[r2SCAN+rVV10 shifted to the HSE06 gap] SrNa₄Ge₂Se₆ (C2, no. 5): refractive index at long wavelengths = 2.26, electronic permittivity = 5.12, refractive index at 589 nm = 2.40, birefringence at long wavelengths = 0.122, birefringence at 589 nm = 0.119, Abbe number = 11
[r2SCAN] Zr₄MgC₃ (R-3m, no. 166): colour CIELAB (L*) = 75, colour CIELAB (a*) = -1, colour CIELAB (b*) = -2, colour CIELAB (C*) = 2
[r2SCAN+U shifted to the HSE06 gap] Fe5O2F8 (P21): refractive index at long wavelengths = 1.79, electronic permittivity = 3.20, refractive index at 589 nm = 1.84, birefringence at long wavelengths = 0.076, birefringence at 589 nm = 0.079, onset of direct absorption at 1 per μm = 1.60 eV
[r2SCAN] Mo₂La₂N₅ (P4/mmm, no. 123): electrons per atom (filled shells, N 2p) = 4.0, band centre from the Fermi level (filled shells, N 2p) = -3.97 eV
[r2SCAN+U] FeGdTeO₆ (P-31c, no. 163): field gradient Vzz (Gd) = -6.28 ×10²¹ V/m², field gradient's asymmetry (Gd) = 0.00, quadrupole coupling size (Gd) = 193 MHz, highest NQR line (Gd) = 96.4 MHz, field gradient Vzz (Fe) = 2.53 ×10²¹ V/m², field gradient's asymmetry (Fe) = 0.01
[r2SCAN] Sr2Ir2O7 (Imma): resistivity times mean free path along worst axis = 86.7 ×10⁻¹⁶ Ω m², spin polarisation of current = -10 %
[r2SCAN] La6MoO12 (R-3): mean electron mass = 15.00 electron masses
[r2SCAN+rVV10 shifted to the HSE06 gap] NaAs₂S₃ (Cm, no. 8): refractive index at long wavelengths = 2.41, electronic permittivity = 5.83, refractive index at 589 nm = 2.62, birefringence at long wavelengths = 0.378, birefringence at 589 nm = 0.514, onset of direct absorption at 1 per μm = 2.79 eV